* a-Si$_3$N$_4$ with 4.3 NH$_2$/nm² and 4.3 NH/nm², reaction N-H* + Ru(PhEt)(Et-chd) → N-Ru(Et-chd)(PhEt·H)* (Ru(PhEt)(Et-chd) = (1-ethyl-1,4-cyclohexadiene)(ethylbenzene)ruthenium) at a full inhibitor layer of acetic acid (bound by AcOH + NH2* → C2H3O2* + NH3; 4.3 per nm²), less one molecule per cell,, 1.16 nm² cell, gas at 10 Pa: transition-state theory on optB88-vdW//r²SCAN+rVV10 (remark: not checked against measurements; a spectator ligand has slipped on or left its metal; an unconfirmed saddle; crowded by its periodic images; its edge-sharing tetrahedra may be unusually reactive; one patch of a glass that a learned potential made; the slab has a lower form; with estimated vibrations) log10(k/s⁻¹) from the adsorbed state at 250 °C -11.5
* Σ3 [1-10] (55-4)/(-1-18) asymmetrical tilt grain boundary in bcc molybdenum: DFT (r2SCAN) distance from the center of the largest interstitial hole to the nearest nucleus 2.09 Å
* CCHCHC(a) → CCHCC(a) + H(a) on the Co(0001) facet: harmonic transition-state theory on r²SCAN+rVV10//rev-vdW-DF2 (remark: the same calculation in rev-vdW-DF2 missed its lab check on barriers; its magnetic state may differ from rev-vdW-DF2's) log10 of the rate constant of the forward reaction in s⁻¹ at 200 °C 1.8, log10 of the rate constant of the forward reaction in s⁻¹ at 300 °C 3.8, log10 of the rate constant of the forward reaction in s⁻¹ at 400 °C 5.2, log10 of the reverse rate constant in s⁻¹ at 300 °C, per site at unit coverages 2.5
* Si solute atom at the Σ3 (111) symmetric tilt grain boundary about [1-10] in fcc Ir, substituting for Ir on the boundary plane, one solute atom per 0.77 nm²: DFT (r2SCAN) (remark: this method missed its lab check) E$_{seg}$ vs. substitutional solute in bulk Ir (E$_{seg}$ < 0: segregation favored) -0.12 eV
* amorphous SiO2 with 4.1 OH per nm², reaction OH* + aniline → NHPh* + H2O, 1.45 nm² cell: ωB97M-V//r²SCAN+rVV10 (remark: not checked against measurements; one patch of a glass that a learned potential made; the slab has a lower form) reaction energy to the fully separated products, referenced to the separated reactants 0.40 eV
* c-indium oxide, Sr on the In site ($\mathrm{Sr_{In}}$), on the 8a site with 6 O neighbours at a mean 2.18 Å: DD-RSH-CAM (remark: this method missed its lab check on levels) zero-phonon line for electron capture in charge state 0 2.01 eV, relaxation energy for electron capture in charge state 0 1.42 eV, mean energy of the phonons coupled to electron capture by a center of charge 0 42 meV, lower bound on the Huang–Rhys factor S for electron capture in charge state 0 33.6, configuration-coordinate crossing-point barrier for electron capture by the 0 charge state 0.06 eV
* 4H-silicon carbide, vacancy on the C sublattice complexed with a H interstitial defect ($\mathrm{V_{C}}$–$\mathrm{H_{i}}$), 4H polytype, charge 0, spin 1/2, on the quasi-cubic site of C, about Cs symmetry, nucleus: C with 4 Si at 1.88 to 1.91 Å, 4.82 Å from the atom with the most spin: hybrid DFT (HSE06) carbon-13 contact hyperfine coupling 25.8 MHz, ¹³C anisotropic hyperfine parameter b (A∥ = a + 2b) 3.49 MHz, integrated spin magnetization in the atom's Voronoi volume 0.041 electrons, spin-up minus spin-down s occupation in the atom's PAW sphere 0.004 electrons, p-projected spin magnetization within the atom's PAW sphere 0.017 electrons
* one Pb atom on free-standing monolayer 1H-WS2 with a vacancy of one W and all its six S neighbours, where it lands: r²SCAN+rVV10 Q$_B$(Pb) -0.20 e, Hirshfeld spin population of Pb, N↑ − N↓ 0.01 μB, total spin moment M$_{tot}$ 2 μB, nearest-neighbor Pb–W distance 3.03 Å